compound  space group  case  functional  remark  ionization potential [eV]
CuPS(010) slab  Pnma  5.3 Å film  DFT (LDA)  -  5.1
BiAlO3  -  (100) film, about 8 Å thick (on the ordered crystal's own axes), with La for the outermost Bi  HLE17  -  7.3
Sb$_{2}$SSeI$_{2}$  Pm  nanosheet, 2 layers  TASK  doubtful  5.8
scandium sesquiselenide (Sc$_{2}$Se$_{3}$)  -  nanosheet  r²SCAN+rVV10  -  6.7
2H-MoSSe  -  nanosheet, 2 layers  SCAN  doubtful  6.1
Tl$_{4}$ZrTe$_{4}$ (thallium zirconium telluride)  C2/m  (110) surface, 16.2 Å film  DFT-r2SCAN  -  4.7
KSnH (potassium tin hydride)  P2$_{1}$/m  (010) surface, 9.2 Å film  sX-LDA  -  3.3
ScSb$_{5}$Se$_{6}$Te$_{3}$  Cm  nanosheet, 2 layers  HISS  doubtful  4.3